Computed values

compound  space group  method  result
monazite-type anhydrous calcium sulfate  P21/c, #14  r2SCAN+SOC  spin-splitting energy ΔE (VB) 0.00 meV; spin-splitting parameter α of the valence band 0.00 eV Å; conduction-band spin splitting Δ_c 0.00 meV; conduction-band spin-splitting coefficient α 0.00 eV Å
Al4GaSc5  P4/mmm, #123  r2SCAN  Sc 3d PDOS per atom integrated over occupied states 2.0; barycentre of the filled part of the Sc 3d band referenced to the Fermi energy -1.94 eV; Ga 4s PDOS per atom integrated over occupied states 1.2; barycentre of the filled part of the Ga 4s band referenced to the Fermi energy -6.85 eV; Ga 4p PDOS per atom integrated over occupied states 2.4; barycentre of the filled part of the Ga 4p band referenced to the Fermi energy -2.76 eV
ZnSc3C  Imma, #74  r2SCAN  DOS(E_F) 0.85 per eV per atom
CuAg2PS4  I-4, #82  r2SCAN  bulk modulus B_0 67 GPa
Al3MgCa3Ge2  P-62m, #189  r2SCAN  Ca 3d PDOS at E_F (states/eV/Ca atom) 0.21; Al 3p PDOS at E_F (states/eV/Al atom) 0.30; Ge 4s PDOS at E_F (states/eV/Ge atom) 0.032; Ge 4p PDOS at E_F (states/eV/Ge atom) 0.26
Ti4GeC2S  P-6m2, #187  r2SCAN  ⟨ε_2^inter⟩ (800–2500 nm) 34
MnVYSi2  I-4m2, #119  r2SCAN  optical dielectric constant (real part, 633 nm) 8.2; imaginary part of the dielectric function at 633 nm 22
LaPbKBr6  P-31c, #163  HSE06  calculated minimum direct band gap 5.19 eV; calculated energy gap including spin-orbit interaction 4.25 eV; calculated direct band gap with SOC 4.27 eV
Zn2Cu3Sc  P63/mmc, #194  r2SCAN  elastic shear modulus 37.7 GPa; modulus of elasticity 102 GPa; Poisson ratio (ν) 0.35; crystallographic density D_x 7.14 g/cm3; bulk modulus 113 GPa; Ranganathan–Ostoja-Starzewski anisotropy index 0.28
Al5Rh6Hf  Cmmm, #65  r2SCAN  Bader volume averaged over Hf sites 11.6 Å^3; Bader volume averaged over Rh sites 21.2 Å^3; Bader volume averaged over Al sites 5.7 Å^3
BiInBr6  C2  r2SCAN shifted to the HSE06 gap+SOC  energy at which direct absorption first reaches 1 per micrometre 3.27 eV; calculated excess of the optical onset over the energy gap 0.28 eV; energy at which direct absorption first reaches 10 per micrometre 3.29 eV; direct optical absorption coefficient α at λ = 589 nm 0.00 per μm; limiting efficiency of a 0.5-micrometre-thick solar cell based on the direct absorption spectrum 2.2 %
MnCa2SbO6  P-1, #2  r2SCAN+U  C45 -0.7 GPa; C46 -1.1 GPa; C56 3.2 GPa